{"compound": "Pt8(SO4)7(SeO4)", "space_group": "C2, #5", "system": "(22-1) surface", "method": "r²SCAN", "remark": "perhaps lowered by a distortion", "surface energy [J m⁻²]": 0.53}
{"compound": "Zr3O3N2 (010) surface", "space_group": "Cmcm, #63", "method": "r2SCAN+rVV10", "surface energy [J m⁻²]": 1.35}
{"compound": "Ca6MoO8", "space_group": "Fm-3m", "system": "(311) surface", "method": "r²SCAN", "surface energy [J m⁻²]": 1.27}
{"compound": "Ra3La4O9 (101) surface", "space_group": "Cc, #9", "method": "r²SCAN", "surface energy [J m⁻²]": 0.73}
{"compound": "FeSi-type ReSi (201) surface", "method": "r²SCAN", "surface energy [J m⁻²]": 2.61}
{"compound": "Rh4Ga13 (11-1) surface", "space_group": "C2/m, #12", "method": "r²SCAN", "surface energy [J m⁻²]": 0.61}
{"compound": "Sc3GaN", "space_group": "Pm-3m", "system": "(310) surface", "method": "r²SCAN", "surface energy [J m⁻²]": 1.80}
{"compound": "KSbP2S6 (001) surface", "space_group": "P21, #4", "method": "r²SCAN", "surface energy [J m⁻²]": 0.18}